Li2Ba4SrGa2P4H2S2 (001) surface (Pm, #6)
functional: DFT-r2SCAN
surface energy: 0.29 J/m²

Lu2MoCo2 (Immm, #71)
functional: DFT-r2SCAN
volume: 17.7 Å³ per atom

SrThP2 (R-3m)
functional: DD-RSH-CAM with spin-orbit coupling
calculated excess of the least direct gap over the band gap by DD-RSH-CAM: 0.29 eV

Ba3Bi2O (010) surface (Pbam, #55)
functional: r2SCAN+rVV10
ionization potential: 1.81 eV